Calculated properties

At the HSE06 level, Ca substituting for La in LaYbS3 [Cmcm] (1 in 6) shows a density of states within about 0.4 eV of the Fermi level of 0.556 states/eV per atom.
According to r²SCAN+SOC, Zn₂Au₂LaLi [C2/m] has a density of states within about 0.4 eV of the Fermi level of 0.497 states/eV per atom.
At the MS-PBEl level, a neutral Y vacancy (next to 10 Al, 2 Au, 3 Pd and 2 Y) in Y2PdAuAl4 [Amm2] (32-atom cell) shows a density of states within about 0.4 eV of the Fermi level of 0.382 states/eV per atom.
According to optB86b-vdW+U, an O-for-N substitution (O_N) (next to 4 Hf and 2 Zr) in TiZrHf₂N₄ [P4/mmm] (1 in 16) has a density of states within about 0.4 eV of the Fermi level of 0.383 states/eV per atom.
According to PBEsol, NbHf₂TiO₈ [Pmm2] has a density of states within about 0.4 eV of the Fermi level of 0.146 states/eV per atom.
At the HISS level, Ru₂B₃ [P6₃/mmc] shows a density of states within about 0.4 eV of the Fermi level of 0.142 states/eV per atom.
At the HSE06 level, neutral Ni on the Zr site (Ni_Zr) in NiNbZrP [P2₁/m] (32-atom cell) shows a density of states within about 0.4 eV of the Fermi level of 0.499 states/eV per atom.
According to PBEsol, RbF₂ [I4/mmm] has a density of states within about 0.4 eV of the Fermi level of 0.848 states/eV per atom.